PBE gives orthorhombic Ir1 Ni1 in Pmmn ((2+2) SL) a mean Ni–neighbor distance (12 nearest neighbors) of 2.621 Å.